Simulation summary

Within CCSD(T)//ωB97X-D3(BJ), gaseous TeF2 (name: tellurium difluoride) (remark: not checked against measurements) is found to have a vertical ionization energy of 9.32 eV, an adiabatic ionisation energy of 9.23 eV, a vertical electron affinity EA_v of 0.69 eV and an anion VDE of 3.10 eV.
Within a mean-field microkinetic model on optB88-vdW//rev-vdW-DF2 (worse than guessing on published processes), the thermal ALD cycle Mo(C6H6)(CO)3 / purge / HCOOH / purge for Mo on Mo(110) (doses: 10 Pa for 2 s then 100 Pa for 10 s, with 5 s purges) (remark: this model missed its lab check; the model has no sink for the precursor's carbon, so any that stays limits growth; saturation is unsure, as dense layers rebuild the surface; self-limited growth, with solid MoO2 favoured; the precursor alone deposits more if its residues can form a compound) is found to have a net areal density of Mo atoms added per cycle at 300 °C of 2.5 atoms/nm².
Within ωB97X-D3(BJ), gaseous TiCpCl3⁺ (doublet, cation of: trichloro(cyclopentadienyl)titanium) is found to have a Ti partial atomic charge (Hirshfeld) of 0.40 e, a charge on the Cp moiety from Hirshfeld population analysis of 0.70 e, a minimum Hirshfeld charge on a single Cl atom of -0.05 e, a highest Hirshfeld charge on any Cl atom of 0.00 e, a Hirshfeld spin density on Ti of 0.04 and a sum of Hirshfeld atomic spin populations over the Cp ligand of 0.74.
An Au interstitial in monoclinic HfO2 (charge +2, spin 1/2, about Ci symmetry, nucleus: Hf with 7 O at 2.04 to 2.22 Å, 2.99 Å from the atom with the most spin, mean of 2 alike) was studied in DD-PBE0 on HSE06 geometries (remark: this charge is never the stable one), where its Voronoi atomic spin population ρ equals -0.005 electrons.
A C atom (bonded to N and 2 C; 4.2 Å above the adsorbate-free surface's top heavy atom) of intact adsorbed benzotriazole on pristine TiN(100) (surface coverage 0.86 nm⁻²) was studied in r2SCAN+rVV10, where its bonded C–N distance equals 1.36 angstrom, its shortest C-C bond distance equals 1.39 angstrom and its longest C–C bond equals 1.41 angstrom.
zinc blende AlN (variable-cell relaxation to zero stress) was studied in LDA, where its a lattice parameter equals 4.342 angstrom.
Within HSE06, N on Si's site next to Sn on Si's site in diamond cubic Si in Fd-3m (charge 0, spin 1/2, about C3v symmetry, nucleus: Si with 3 Si at 2.33 to 2.34 Å and 1 Sn at 2.54 Å, 2.54 Å from the atom with the most spin, mean of 3 alike) (remark: the isotropic part lacks core polarization) is found to have an isotropic ²⁹Si hyperfine parameter A_iso of -3.16 MHz and an axial component b of the ²⁹Si hyperfine tensor (A∥ = a + 2b) of -3.06 MHz.
C on O's site in beta-Ga2O3 in C2/m (on the O site with 3 Ga neighbours at a mean 1.87 Å, net spin 0 μB at charge 0 and 1 μB at charge -1) was studied in DD-r2SCAN (remark: from an extrapolated curve; such values missed their lab check), where its structural relaxation energy of the q = -1 state from the atomic positions of the q = 0 state equals 3.33 eV.
Within HSE06-D3(BJ)//r2SCAN+rVV10, the etch step (*O)2SiF2 + HF(g) + H2O(g) → (*O)SiF3 + *OH + H2O(g) (HF breaking the Si-O back bond, with H2O as the proton's relay) on amorphous SiO2 with an areal fluorine density of 4.1 atoms/nm² (1.45 nm² slab cell, reaction at the Si with starting bonds of 1.56 and 1.58 Å to F and 1.60 and 1.61 Å to O, of which the 1.61 Å one is cleaved) (remark: one edge is a state of the slab's back; one patch of a glass that a learned potential made; one site of one small amorphous model; the surface is metastable, as it has a lower form) is found to have a calculated pre-reaction bandgap of the thin slab with surface states of 7.63 eV, an E_HOMO − E_vac of the slab before reaction of -9.82 eV, an energy of the lowest unoccupied state of the initial slab, referenced to vacuum of -2.19 eV, a calculated thin-slab band gap including surface states after the reaction step and removal of any gaseous product of 7.63 eV, a slab HOMO energy vs. vacuum after reaction, with any gas-phase product removed of -9.72 eV and a lowest unoccupied orbital energy ε_LUMO of the slab relative to E_vac (post-step, any volatile product removed) of -2.09 eV.
near-interfacial H_i defect in an a-Al2O3/a-InGaZnO4 stack (depth of 6.5 Å in amorphous InGaZnO4 from interface 2, 1 O neighbor(s) in charge state +1, 2 Zn neighbor(s) in charge state -1) was studied in TASK (remark: one site in one model; one charge is only metastable; the glass itself may hold the carrier; the same calculation in HSE06 missed its lab check), where its thermodynamic charge-state transition energy (+1/-1) measured from the valence band top of amorphous InGaZnO4 equals 2.73 eV.
the gas-phase reaction [La(OEt)3]2 → 2 La(OEt)3 was studied in ωB97M(2)//PBE0-D3(BJ) (remark: not checked against measurements), where its ΔH_298K of dissociation equals 229.6 kJ/mol.
the reaction CO2* → CO* + O* on W(110) was studied in rev-vdW-DF2 (remark: this method missed its lab check), where its activation barrier relative to the adsorbed reactant equals 0.17 eV and its transition-state energy referenced to the vapor-phase reactant equals -1.45 eV.
The mean spectrum of 8 random O atoms in InGaZnO4 with an amorphous structure (undefected host, quenched structure no. 2, broadening width 1 eV, energies corrected to reproduce the experimental peak in ZnO) was studied in LAK with a full core hole on r2SCAN geometries (remark: not checked against measurements; a learned potential made the glass), where its O K-edge XAS peak cross-section (1st of 2 peaks) equals 0.88 Mb and its σ_peak (O K-edge, 2nd of 2 peaks) equals 0.80 Mb.
Within LAK on r2SCAN geometries, a Ga atom (bonded to 5 O; 2.91 Å from the defect) at interstitial H (charge -1; as a hydroxyl; nearest metals In at 2.7 Å, In at 2.7 Å, Ga at 2.9 Å, In at 3.0 Å and In at 3.0 Å) in amorphous InGaO_x (In/Ga = 1/1) (remark: such values missed their lab check; a learned potential made the glass; metals trap two of the electrons, and in HSE06 such forms are almost never as stable as charge +1) is found to have a nuclear quadrupole coupling constant C_Q of ⁷¹Ga of 20.1 MHz.
an O vacancy with added F near the interface of amorphous HfO2 on monolayer WSe2 (2.0 Å into the a-HfO2 from interface 1) was studied in r2SCAN+rVV10 (remark: one site in one model; the defect moves or rebonds away from this site; includes a wider rearrangement of the stack; a lower structure may be missing; not checked against measurements), where its binding energy (positive if bound) relative to a free F atom (Fermi level at the VBM of monolayer WSe2) equals 5.79 eV, its binding energy (positive if bound) relative to a free F atom (Fermi level at mid-gap of monolayer WSe2) equals 6.49 eV and its binding energy (positive if bound) relative to a free F atom (Fermi level at the CBM of monolayer WSe2) equals 7.20 eV.
Within HSE06 on r2SCAN geometries, an In atom (bonded to 6 O at 2.13 to 2.37 Å) in amorphous indium gallium zinc oxide with an atomic ratio of In:Ga:Zn = 1:1:2 (quenched, defect-free, sample ID 3) (remark: such values missed their lab check, which had only other elements; a learned potential made the glass) is found to have a nuclear quadrupole interaction constant C_Q(¹¹⁵In) of -129 MHz.
Within r2SCAN + one-dimensional multiphonon theory with HSE06 coupling, the Sc–H complex (Sc_Ga–H_i) in hexagonal GaN (M_tot = 1 μ_B at q = 0, M_tot = 0 μ_B at q = -1) (remark: one charge is never the lowest (negative U); the pair isn't bound at some charges; such values missed their lab check badly, and real capture can be far faster) is found to have a direct MPE electron capture cross section at 300 K (initial charge 0) of 1.6e-14 cm².
Within transition-state theory on r2SCAN+rVV10, one He atom in porous OSG low-k dielectric (SiCOH) with Si:CH3 = 3:2 (represented by Si27C18O45H54) (at the bottleneck of one simulation cell, centered 2.55 Å from the nearest atom of the unperturbed glass, shortest guest–host contact He···H 2.63 Å) (remark: not checked against measurements; the glass is a bond-switching model; may be far too high, as there is hardly a barrier; uncertain by an order of magnitude or more; a real film may be far more permeable) is found to have a log10 of that cell's dilute-gas permeability in mol/(m s Pa) at 25 °C of -12.1, a log10 of that cell's dilute-gas permeability in mol/(m s Pa) at 200 °C of -12.0 and a log10 of that cell's dilute-gas permeability in mol/(m s Pa) at 400 °C of -12.0.
The ligand transfer F* + SiCl2(CH3)2 → Cl* + SiFCl(CH3)2, which hands Cl to a top Al atom (originally bonded to 3 O and 3 F) on fluorinated (0001)-oriented alpha-phase Al2O3, fluorine areal density 15.3×10¹⁴ cm⁻² (surface unit cell of 1.37 nm²) was studied in RPBE//r2SCAN+rVV10 (remark: not checked against measurements), where its adsorption energy of the reactant in the initial state, negative when bound equals 0.18 eV and its reaction energy ΔE = E(separated products) − E(separated reactants), lowest-energy surface structure found equals 0.89 eV.
Within transition-state theory on rev-vdW-DF2//r2SCAN+rVV10, tetrakis(tert-butoxo)hafnium adsorbed on a full inhibitor layer of acetylacetone (enol) (bound by Hacac → C5H7O2* + ½ H2; 2.7 per nm²) on clean copper (111) surface (10 Pa gas pressure, 1.48 nm² cell) (remark: not checked against measurements; the inhibitors move aside, over an unknown barrier; with estimated vibrations) is found to have a log10 of the equilibrium fractional coverage by the intact molecule at 250 °C, ignoring reactions of -12.9.
the gas-phase dissociative ionization e⁻ + SiF3(StBu) → SiF3⁺ + StBu + 2 e⁻ was studied in B2GP-PLYP-D3(BJ)//ωB97X-D3(BJ) (remark: not checked against measurements), where its thermochemical threshold Eth(0 K) equals 13.12 eV.
Within r2SCAN + Boltzmann transport with a constant mean free path, LuZnSn2 in P4/nmm (r2SCAN-relaxed structure) (remark: not checked against measurements) is found to have an orbital magnetoresistance with the field perpendicular to the current (three-axis average, field × mean free path = 100 T nm) of 3.2 %, an orbital magnetoresistance with the field perpendicular to the current (three-axis average, field × mean free path = 1000 T nm) of 70 %, a relative resistivity change from orbital motion in a longitudinal magnetic field, averaged over three axes at Bℓ = 100 T nm of 2.0 % and a relative resistivity change from orbital motion in a longitudinal magnetic field, averaged over three axes at Bℓ = 1000 T nm of 38 %.
An O atom (bonded to 2 In and 1 Ga; 3.41 Å from the defect) at an O vacancy holding one H (charge +1; as H on metal; the missing O was bonded to 2 In and 1 Ga; nearest metals Ga at 1.6 Å, In at 2.1 Å, In at 2.9 Å, In at 3.1 Å and Ga at 3.2 Å) in amorphous indium gallium zinc oxide with an atomic ratio of In:Ga:Zn = 4:2:3 was studied in LAK on r2SCAN geometries (remark: such values missed their lab check; a learned potential made the glass), where its NQCC C_Q for ¹⁷O equals 5.29 MHz.
the gas-phase dissociative ionization e⁻ + GeF2(NH2)2 → GeF2(NH2)⁺ + NH2 + 2 e⁻ was studied in r2SCAN-D4//ωB97X-D3(BJ) (remark: not checked against measurements), where its thermochemical threshold Eth(0 K) equals 12.13 eV.
the reaction ScCp2Cl* + Al* → ScCp2* + AlCl* on Al/Sc-terminated Al3Sc(111) was studied in harmonic transition-state theory on optB88-vdW//rev-vdW-DF2 (remark: the same calculation in rev-vdW-DF2 missed its lab check on barriers), where its lg(kf/s⁻¹) at 200 °C, site-normalised, unit coverages equals 8.1, its lg(kf/s⁻¹) at 300 °C, site-normalised, unit coverages equals 8.9, its lg(kf/s⁻¹) at 400 °C, site-normalised, unit coverages equals 9.5 and its 300 °C reverse rate constant per site at unit coverages, log10(k/s⁻¹) equals 10.2.
Within r2SCAN ΔSCF on r2SCAN+rVV10 geometries, an N atom (in C6H18HfN3; bonded to 2 C and Hf; one of 3 alike) of the adsorbed product of the step S-H* + Hf(NMe2)4 → S-Hf(NMe2)3* + HNMe2 on zinc-blende ZnS(110), with one H2S for each top Zn, a third of them split into SH and H (coverage 0.82 per nm²) (remark: its lab check passed, but had no case like this; the surface is metastable, as it has a lower form; the product may have lower forms) is found to have a N 1s BE (vs. E_vac of the adsorbate-free surface, one-point calibration to experiment) of 402.29 eV.
Within optB88-vdW//rev-vdW-DF2, the cleavage reaction C2H4(a) → 2 CH2(a) at the Ru/Si-terminated RuSi(110) surface (structure type CsCl) (remark: not checked against measurements) is found to have a reaction energy with each species adsorbed separately of 1.24 eV.
Within r²SCAN, an O atom (bonded to 2 In and 1 Ga; 3.57 Å from the defect) at interstitial H (charge -1; as a hydroxyl; nearest metals Ga at 2.5 Å, In at 2.8 Å, Zn at 2.8 Å, Zn at 3.2 Å and Ga at 3.3 Å) in amorphous In-Ga-Zn oxide (In:Ga:Zn = 3:1:2) (remark: not checked against measurements; a learned potential made the glass; it may ionize in a larger cell; metals trap two of the electrons, and in HSE06 such forms are almost never as stable as charge +1; without the cell's charged background, about 0.2 eV higher per unit of positive charge; with the core hole its sign may differ) is found to have an initial-state ΔBE(O 1s) vs. the O mean in the defect-free film of 0.14 eV and an initial-state oxygen 1s core-electron binding energy minus that of the same atom without the defect of 0.21 eV.
SiH(CH3)3* → SiH(CH3)2* + CH3* on Ru(0001) was studied in rev-vdW-DF2 (remark: this method missed its lab check; it probably has a faster way to split), where its activation barrier relative to the adsorbed reactant equals 0.74 eV and its transition-state energy referenced to the vapor-phase reactant equals 0.31 eV.
The reaction N-H* + Ru(dmpd)2 → N-Ru(dmpd)* + Hdmpd (Ru(dmpd)2 = bis(2,4-dimethylpentadienyl)ruthenium) at a full inhibitor layer of acetic acid (bound by AcOH + NH2* → C2H3O2* + NH3; 4.3 per nm²) on amorphous Si3N4 film surface with NH2 and NH site densities of 4.3 and 4.3 nm⁻², respectively (1.16 nm² surface unit cell) was studied in HSE06-D3(BJ)//r2SCAN+rVV10 (remark: not checked against measurements; a higher saddle may lie on the way; a spectator ligand has slipped on or left its metal; its edge-sharing tetrahedra may be unusually reactive; one patch of a glass that a learned potential made; the slab has a lower form), where its transition-state energy relative to the separated reactants equals 2.89 eV, its ΔE‡ (from the adsorbed state) equals 3.66 eV and its ΔETS = ETS(with inhibitor) − ETS(without inhibitor), best site on each surface equals 2.62 eV.
Within ωB97M-V//ωB97X-D3(BJ), the gas-phase dissociation Ti(OiPr)⁻ → Ti⁻ + OiPr (remark: not checked against measurements) is found to have a dissociation energy at 0 K of 4.61 eV.
Within PBE0-D3(BJ)//ωB97X-D3(BJ), the gas-phase ion-pair formation e⁻ + Mo(CO)(PH3) → Mo(PH3)⁻ + CO⁺ + e⁻ (remark: not checked against measurements; a ground state's spin is unsure; the neutral has a lower form) is found to have a thermochemical threshold Eth(0 K) of 15.25 eV.